Calculated properties

We ran DFT-r2SCAN on an O vacancy (charge +1; the missing O was bonded to 2 In and 2 Zn; nearest metals In at 2.1 Å, Zn at 2.4 Å, In at 2.4 Å, Zn at 2.8 Å and Zn at 3.8 Å) in amorphous InGaZnO4 (remark: not checked against measurements; a learned potential made the glass; it may ionize in a larger cell; this form is never the stable one in HSE06) and found that its rms width of the whole ESR spectrum from In, Ga and H hyperfine coupling is 436.7 mT, its overall ESR hyperfine broadening from In, Ga and H nuclei (standard deviation σ, single dominant nucleus excluded) is 62.5 mT and its participation ratio (PR) of the spin density as a fraction of a roughly 170-atom cell is 0.066.